Calculated properties

Within rev-vdW-DF2, Ti(NH2)Cl4* → TiCl4* + NH2* on N/Ti-terminated TiN(100) is found to have a Ti-N distance in the transition state (breaking bond) of 2.95 Å, a magnitude of the transition state's imaginary frequency (rigid slab) of 167 cm-1, a net Bader charge on the adsorbate in the transition state of -1.26 e and a zero-point correction to the forward barrier of -0.01 eV.
the reaction Ti(N(CH3)2)Cl2* → TiCl2* + N(CH3)2* on Si/Ti-terminated C54-TiSi2(131) (axes a < b < c) was studied in rev-vdW-DF2, where its Ti-N distance in the transition state (breaking bond) equals 2.90 Å, its magnitude of the transition state's imaginary frequency (rigid slab) equals 60 cm-1, its net Bader charge on the adsorbate in the transition state equals -0.73 e and its zero-point correction to the forward barrier equals 0.01 eV.
the reaction Ti(CH3NCH2)(N(CH3)2)3* → Ti(N(CH3)2)3* + CH3NCH2* on Si-terminated TiSi(210) (axes b < c < a) was studied in rev-vdW-DF2 (remark: the barrier may be too low, as DFT didn't follow the whole path), where its Ti-N distance in the transition state (breaking bond) equals 3.08 Å, its magnitude of the transition state's imaginary frequency (rigid slab) equals 90 cm-1, its net Bader charge on the adsorbate in the transition state equals -0.42 e and its zero-point correction to the forward barrier equals -0.03 eV.